crystal & case & method & remark & quadrupole coupling C_Q of ¹⁷O [MHz] & field-gradient asymmetry η \\
\hline
amorphous 4:2:3 indium-gallium-zinc oxide & O atom (bonded to 2 In, 1 Ga and 1 Zn; 3.65 Å from the defect) at an O vacancy holding one H (charge -1; as H on metal; the missing O was bonded to 1 In, 1 Ga and 2 Zn; nearest metals Zn at 1.6 Å, Ga at 1.7 Å, Zn at 2.0 Å, In at 2.6 Å and Zn at 3.2 Å) & DFT (r2SCAN) & such values missed their lab check; a learned potential made the glass; it may ionize in a larger cell; metals trap two of the electrons, and in HSE06 such forms are almost never as stable as charge +1 & -2.62 & 0.80 \\